Simulation summary

Crystal & Symmetry & System & Theory & Remark & Result & experiment \\
\hline
ferroelectric orthorhombic HfO2 & - & As on the O site, at the 4a Wyckoff position with 3 Hf + 1 O neighbours, average distance 2.21 Å & DD-RSH-CAM & this method missed its lab check & (3+/+) charge transition level above the VBM 3.26 eV; (3+/+) charge transition level below the CBM 3.85 eV; (+/-) charge transition level above the VBM 3.97 eV; (+/-) charge transition level below the CBM 3.13 eV & - \\
β-Si3N4 & - & complex of C on the Si site and H in an interstitial position, M_tot = 1 μ_B at q = 0, M_tot = 0 μ_B at q = -1, metastable state at q = 0 & HSE & it has rearranged away from the named sites; one charge is never the lowest (negative U) & (0/-) charge transition level above the VBM 1.75 eV; (0/-) charge transition level below the CBM 4.01 eV & - \\
monoclinic ZrO2 & P21/c & Na on Zr's site & DD-RSH-CAM & - & (+/0) charge transition level above the VBM 1.51 eV; (+/0) charge transition level below the CBM 4.78 eV; (0/3-) charge transition level above the VBM 2.31 eV; (0/3-) charge transition level below the CBM 3.98 eV & - \\
diamond-cubic Ge & Fd-3m & Ru on Ge's site & DD-RSH-CAM & an unsure finite-size correction; spin-orbit coupling matters here, and is left out; less sure for a partly filled d or f shell; this method missed its lab check & (0/-) charge transition level above the VBM 0.53 eV; (0/-) charge transition level below the CBM 0.18 eV & - \\
θ-Al2O3 & C2/m & complex of Si on the Al site and a missing O atom, lowest formation energy configuration for each q & DD-r2SCAN & not checked against measurements & (+/0) charge transition level above the VBM 6.74 eV; linear pressure coefficient of ε(+1/0) − E_VBM 3 meV/GPa; pressure coefficient of EC − ε(+1/0) 42 meV/GPa & - \\
beta-Ga2O3 & C2/m & Ca on the Ga site, 4i lattice site, nearest-neighbour shell of 6 O atoms, mean separation 2.00 Å & DD-RSH-CAM & a lower state may be missing; the host's gap may be too wide; this method missed its lab check & (0/-) charge transition level above the VBM 1.92 eV; (0/-) charge transition level below the CBM 3.82 eV & - \\
wurtzite GaN & P63mc & Ca on the Ga site, M_tot = 1 μ_B at q = 0, M_tot = 0 μ_B at q = -1 & r²SCAN & this method missed its lab check & (0/-) charge transition level above the VBM 0.16 eV; (0/-) charge transition level below the CBM 2.21 eV & GaN (P63mc): defect level above the valence band = 0.5 eV (for Ca, acceptor, -/0, Ga site, photoluminescence), defect level above the valence band = 169 meV (for Ca, acceptor) \\
tungstenite (WS2) & P63/mmc & Y on the W site & DD-RSH-CAM & a charge may not be stable; this method missed its lab check & (2-/3-) charge transition level above the VBM 1.58 eV; (2-/3-) charge transition level below the CBM 0.04 eV & - \\
GaAl7N8 & Cm & C on the Ga site, atomically ordered alloy & r2SCAN with HSE06 band edges & a charge may not be stable; the host's gap may be too narrow; this method missed its lab check & (+/0) charge transition level above the VBM 3.79 eV; (+/0) charge transition level below the CBM 1.44 eV; (0/-) charge transition level above the VBM 4.00 eV; (0/-) charge transition level below the CBM 1.23 eV & - \\
an extra Sb atom in amorphous Si3N4 & - & mean over cells' lowest sites & HSE06 on r2SCAN geometries & not checked against measurements; a learned potential made the glass; the guest binds to a flaw of the glass in some cells & (3+/+) charge transition level above the VBM 1.50 eV; (+/0) charge transition level above the VBM 2.32 eV; (0/-) charge transition level above the VBM 2.51 eV & - \\
w-AlN & - & missing Al atom, M_tot = 3 μ_B at q = 0, M_tot = 2 μ_B at q = -1 & DD-r2SCAN & - & (0/-) charge transition level above the VBM 2.51 eV; (0/-) charge transition level below the CBM 4.14 eV & - \\
single Re-for-Zr substitution in a free-standing monolayer of beta-ZrNCl & - & - & dielectric-dependent range-separated hybrid r2SCAN & depends on the cell's size; such values missed their lab check & (+/0) charge transition level above the VBM 2.89 eV; (+/0) charge transition level below the CBM 0.99 eV; (+1/0) transition level referenced to vacuum -5.08 eV; (0/-) charge transition level above the VBM 3.47 eV; (0/-) charge transition level below the CBM 0.41 eV; (0/-1) transition level referenced to vacuum -4.50 eV & - \\
Si2N2O & Cmc21 & Zn on the Si site, lowest formation energy configuration for each q & DD-r2SCAN & not checked against measurements & (0/-) charge transition level above the VBM 2.14 eV; linear pressure coefficient of ε(0/-1) − E_VBM 16 meV/GPa; pressure coefficient of EC − ε(0/-1) 47 meV/GPa & - \\
cassiterite (SnO2) & - & Ni in an interstitial position & DD-RSH-CAM & a lower state may be missing; less sure for a partly filled d or f shell; the host's gap may be too wide; this method missed its lab check & (3+/2+) charge transition level above the VBM 0.46 eV; (3+/2+) charge transition level below the CBM 3.68 eV & - \\
anatase TiO2 & I41/amd & Ir on the Ti site & HSE & spin-orbit coupling matters here, and is left out; less sure for a partly filled d or f shell; the host's gap is unsure & (4+/3+) charge transition level above the VBM 0.50 eV; (4+/3+) charge transition level below the CBM 3.19 eV; (3+/2+) charge transition level above the VBM 0.77 eV; (3+/2+) charge transition level below the CBM 2.91 eV; (2+/+) charge transition level above the VBM 1.67 eV; (2+/+) charge transition level below the CBM 2.02 eV & - \\
Nb on W's site in free-standing monolayer WSe2 (2H) under 2% biaxial tension & - & - & rev-vdW-DF2 & a carrier spreads over the cell; such values missed their lab check & (0/-) charge transition level above the VBM 0.42 eV; (0/-) charge transition level below the CBM 0.94 eV; (0/-1) transition level referenced to vacuum -4.98 eV & - \\
MgZn7Se8 & F-43m & La on the Mg site, atomically ordered alloy & r2SCAN with HSE06 band edges + a hydrogenic model with r2SCAN's band mass & less sure for a partly filled d or f shell; the host's gap may be too narrow; this method missed its lab check & (+/0) charge transition level above the VBM 2.47 eV; (+/0) charge transition level below the CBM 0.02 eV & - \\
bixbyite In2O3 & Ia-3 & vanadium on the In site, 24d Wyckoff site with 6 oxygen neighbors, average site–O distance 2.19 Å & DD-RSH-CAM & less sure for a partly filled d or f shell; the host's gap may be too wide; this method missed its lab check & (2+/+) charge transition level above the VBM 1.71 eV; (2+/+) charge transition level below the CBM 1.97 eV; (+/0) charge transition level above the VBM 2.43 eV; (+/0) charge transition level below the CBM 1.25 eV & - \\
OH_N defect in free-standing single-layer h-BN & - & - & r2SCAN+rVV10 & one charge is never the lowest in HSE06 (negative U); such values missed their lab check & (2+/+) charge transition level above the VBM -0.80 eV; (+2/+1) transition level referenced to vacuum -6.84 eV; (+/0) charge transition level above the VBM -0.52 eV; (+1/0) transition level referenced to vacuum -6.57 eV & - \\
Si2CN4 & Aea2 & F in an interstitial position & DD-RSH-CAM & a lower state may be missing; the guest may have taken a host atom's site; this method missed its lab check & (0/-) charge transition level above the VBM 2.77 eV; (0/-) charge transition level below the CBM 4.70 eV & - \\
free-standing InSe monolayer with an Au adatom & - & - & r2SCAN+rVV10 & such values missed their lab check & (+/0) charge transition level above the VBM 1.08 eV; (+/0) charge transition level below the CBM 0.99 eV; (+1/0) transition level referenced to vacuum -5.19 eV; (0/-) charge transition level above the VBM 1.79 eV; (0/-) charge transition level below the CBM 0.28 eV; (0/-1) transition level referenced to vacuum -4.47 eV & - \\
alpha-quartz SiO2 & P3221 & F on the O site, M_tot = 1 μ_B at q = 0, M_tot = 0 μ_B at q = -1, metastable state at q = -1 & r²SCAN & one charge is never the lowest (negative U); this method missed its lab check & (0/-) charge transition level above the VBM 5.21 eV; (0/-) charge transition level below the CBM 1.40 eV & - \\
Ge_S point defect in suspended monolayer 2H-MoS2 & - & - & dielectric-dependent range-separated hybrid r2SCAN & such values missed their lab check & (-/2-) charge transition level above the VBM 2.60 eV; (-/2-) charge transition level below the CBM 0.16 eV; (-1/-2) transition level referenced to vacuum -4.06 eV & - \\
substitutional N at the O site in a-InGaZnO with In:Ga:Zn = 3:2:1 & - & O site, defect-free cell: d(O–Ga) = 1.87 Å, d(O–Zn) = 2.04, 2.09 Å, d(O–In) = 2.10 Å & HSE & a learned potential made the glass; not checked against measurements, and a related check on crystals missed; one site in one model; includes a lasting rearrangement of the glass & (+/-) charge transition level above the VBM 1.42 eV & - \\